Simulation summary

CuMg26Se27 in Fm-3m, no. 225 by r2SCAN meta-GGA => formation energy -1.4 eV/atom
Ca7Sc16TiSe32 in C2/m by HSEsol => formation energy -2.0 eV/atom
Li2PdPt in R3m, no. 160 by r2SCAN meta-GGA => formation energy -0.5 eV/atom
TaCo3Ga2 in P-3m1, no. 164 by DFT (PBEsol) => formation energy -0.3 eV/atom
Zn4Te3S in Pmm2, no. 25 by r2SCAN+rVV10 => formation energy -0.6 eV/atom
zinc-blende beryllium polonide in F-43m, no. 216 by HSE06 hybrid DFT => formation energy -0.2 eV/atom
Tb4ZnSe3 in I4/mmm, no. 139 by r2SCAN meta-GGA => formation energy -1.7 eV/atom
SrPd6Sb4 in P-6m2, no. 187 by r2SCAN meta-GGA => formation energy -0.6 eV/atom
Pt2CuSn4 in R-3m by r2SCAN+rVV10 => formation energy -0.2 eV/atom
Ca3GaGe3 in Imm2, no. 44 by r2SCAN meta-GGA => formation energy -0.7 eV/atom
TiNbTe4 in P2/m, no. 10 by vdW-DF3-opt2 => formation energy -0.6 eV/atom
Hf2ZrN4 in Pnma, no. 62 by r2SCAN meta-GGA => formation energy -1.8 eV/atom
ScTe (scandium monotelluride) in Fm-3m, no. 225 by r2SCAN meta-GGA => formation energy -1.3 eV/atom
Zr3Mn4Si4 in Immm, no. 71 by r2SCAN meta-GGA => formation energy -0.7 eV/atom
Mo26Ge in Im-3m, no. 229, nonmagnetic calculation by r2SCAN meta-GGA => formation energy 0.0 eV/atom
thortveitite-type cadmium pyroarsenate by r2SCAN meta-GGA => formation energy -1.4 eV/atom
AgCuZnSiTe4 in I-4 by r2SCAN+rVV10 => formation energy -0.2 eV/atom
Bi2Te3-type In2Te3 in R-3m by rev-vdW-DF2 => formation energy -0.2 eV/atom [experimental value: In2Te3 (F-43m): formation enthalpy = -47.4 kcal/mol, or -0.411 eV/atom (298 K, combustion calorimetry)]
Zr3C2N in P-3m1, no. 164 by r2SCAN meta-GGA => formation energy -1.4 eV/atom
ZnTeO4 in P2/c, no. 13 by r2SCANh => formation energy -1.3 eV/atom
Tl4PbTe3 in I4/mcm, no. 140 by r2SCANh => formation energy -0.4 eV/atom
Gd2MoO6 in I41/acd, no. 142 by r2SCAN+U => formation energy -3.1 eV/atom
Sr5Sb3 in P63/mcm, no. 193 by r2SCAN meta-GGA => formation energy -1.2 eV/atom
HgZn2Se3 in Cc by r2SCAN meta-GGA => formation energy -0.6 eV/atom